Calculated properties

hexagonal InGdO3
functional: r2SCANh
calculated min. direct gap: 3.47 eV
D_calc: 7.42 g cm⁻³
formation energy ΔE_cp relative to the most competing phases: -7 meV atom⁻¹

YSiTe3 in P21/m
functional: r2SCAN+rVV10
exfoliation energy: 19.6 meV Å⁻²
exfoliation energy without dispersion correction: 4.83 meV Å⁻²

Ni2B(001) surface in I4/mcm, no. 140
functional: r²SCAN
remark: on (001), with the saddle 0.51 eV below the gas
dissociative adsorption barrier of gas-phase H2S (r2SCAN): 0.00 eV

Cd2TeS in Pna21, (320) surface
functional: r2SCAN+rVV10
γ_surf: 0.41 J/m²